Task: estimate the HSE06+SOC result for conduction-band electrons in orthorhombic BaZnTe₂O₇ (space group #40).
Answer: 300 K Seebeck coefficient when doped to 1e+18 carriers per cubic centimeter -599 μV/K, 300 K Seebeck coefficient when doped to 1e+19 carriers per cubic centimeter -400 μV/K, 300 K Seebeck coefficient when doped to 1e+20 carriers per cubic centimeter -204 μV/K and 300 K Seebeck coefficient when doped to 1e+21 carriers per cubic centimeter -34 μV/K

Task: estimate the r2SCAN+SOC result for electrons in RbAu(SO4)2 (space group P-1) (remark: The electrons are so heavy that they may hop rather than move in bands, which the calculation assumes).
Answer: 300 K Seebeck coefficient when doped to 1e+18 carriers per cubic centimeter -791 μV/K, 300 K Seebeck coefficient when doped to 1e+19 carriers per cubic centimeter -592 μV/K, 300 K Seebeck coefficient when doped to 1e+20 carriers per cubic centimeter -394 μV/K and 300 K Seebeck coefficient when doped to 1e+21 carriers per cubic centimeter -193 μV/K

Q: What does r2SCAN+SOC give for valence-band holes in hexagonal Sc₂O₂Se (space group #194)?
A: The 300 K Seebeck coefficient when doped to 1e+18 carriers per cubic centimeter is 459 μV/K, the 300 K Seebeck coefficient when doped to 1e+19 carriers per cubic centimeter is 266 μV/K, the 300 K Seebeck coefficient when doped to 1e+20 carriers per cubic centimeter is 108 μV/K and the 300 K Seebeck coefficient when doped to 1e+21 carriers per cubic centimeter is 41 μV/K.

Task: estimate the r2SCAN+SOC result for conduction-band electrons in monoclinic Sr₂IrNbO₆ (strontium iridium niobium oxide) (space group #12).
Answer: 300 K Seebeck coefficient when doped to 1e+18 carriers per cubic centimeter -601 μV/K, 300 K Seebeck coefficient when doped to 1e+19 carriers per cubic centimeter -404 μV/K, 300 K Seebeck coefficient when doped to 1e+20 carriers per cubic centimeter -212 μV/K and 300 K Seebeck coefficient when doped to 1e+21 carriers per cubic centimeter -54 μV/K

Task: estimate the HSE06+SOC result for conduction-band electrons in monoclinic Ba₂GeP₂ (space group #14).
Answer: 300 K Seebeck coefficient when doped to 1e+18 carriers per cubic centimeter -505 μV/K, 300 K Seebeck coefficient when doped to 1e+19 carriers per cubic centimeter -311 μV/K, 300 K Seebeck coefficient when doped to 1e+20 carriers per cubic centimeter -143 μV/K and 300 K Seebeck coefficient when doped to 1e+21 carriers per cubic centimeter -34 μV/K

Task: estimate the HSE06+SOC result for conduction-band electrons in monoclinic Y(NO₃)₃ (space group #14).
Answer: 300 K Seebeck coefficient when doped to 1e+18 carriers per cubic centimeter -627 μV/K, 300 K Seebeck coefficient when doped to 1e+19 carriers per cubic centimeter -429 μV/K, 300 K Seebeck coefficient when doped to 1e+20 carriers per cubic centimeter -233 μV/K and 300 K Seebeck coefficient when doped to 1e+21 carriers per cubic centimeter -57 μV/K

Q: What does HSE06+SOC give for conduction-band electrons in orthorhombic K₂AgP (potassium silver phosphide) (space group #63)?
A: The 300 K Seebeck coefficient when doped to 1e+18 carriers per cubic centimeter is -401 μV/K, the 300 K Seebeck coefficient when doped to 1e+19 carriers per cubic centimeter is -210 μV/K and the 300 K Seebeck coefficient when doped to 1e+20 carriers per cubic centimeter is -67 μV/K.

Task: estimate the HSE06+SOC result for conduction-band electrons in monoclinic Ca₅Si₂N₆ (space group #12).
Answer: 300 K Seebeck coefficient when doped to 1e+18 carriers per cubic centimeter -564 μV/K, 300 K Seebeck coefficient when doped to 1e+19 carriers per cubic centimeter -367 μV/K, 300 K Seebeck coefficient when doped to 1e+20 carriers per cubic centimeter -179 μV/K and 300 K Seebeck coefficient when doped to 1e+21 carriers per cubic centimeter -51 μV/K